Simulation summary

We ran DFT (r2SCAN) on Nb6TcAu (space group Pm-3, #200) and found that its formation energy is -0.17 eV per atom.

When LiFeSe2 (space group P3m1, #156) is calculated with DFT (r2SCAN), the formation energy is -0.68 eV per atom.

We ran DFT (r2SCAN) on HfTa2B6 (space group P6_3/mmc, #194) and found that its formation energy is -0.82 eV per atom.

We ran HSEsol on K3SbS4 (space group I-43m) and found that its formation energy is -0.98 eV per atom.

We ran DFT-PBE on LiMgCu2P2 (space group P-3m1, #164) and found that its formation energy is -0.38 eV per atom.

We ran DFT (r2SCAN) on Rb2CuScF6 (space group Fm-3m, #225) and found that its formation energy is -3.16 eV per atom.

When Bi2Si2O7 (space group P2_1/c, #14) is calculated with DFT (r2SCAN), the formation energy is -2.25 eV per atom.

We ran r2SCAN+U on MnTiO4 (space group I4_1/a, #88) and found that its formation energy is -2.55 eV per atom.